Simulation summary

With PBE, we obtain for Li₃NiCoMnO₆ (C2) (remark: in its own antiferromagnetic order) a magnetic moment of 0.00 μB per atom. Calculations on magnesium chromite (Fd3̄m) with r2SCAN+D3 (remark: in its own antiferromagnetic order) yield a magnetic moment of 0.00 μB per atom.